Computed values

r²SCAN run on Σ7 (0001) twist grain boundary in hcp Hf (remark: may include another fault beside the boundary) finished: minimum Hf-Hf internuclear distance = 2.89 Å